SrMg$_2$Ga$_2$N$_4$ (space group No. 8), at 600 K / r2SCAN / cubic anharmonic force as a percentage of the harmonic force at classical thermal displacements 22 / percent 4-phonon contribution to τ⁻¹ of heat-carrying phonons 12 / Wigner coherence term as a percentage of total κ$_L$ 8
TiRuRhAl (space group No. 216), at 600 K / r2SCAN / cubic anharmonic force as a percentage of the harmonic force at classical thermal displacements 13 / percent 4-phonon contribution to τ⁻¹ of heat-carrying phonons 8 / Wigner coherence term as a percentage of total κ$_L$ 1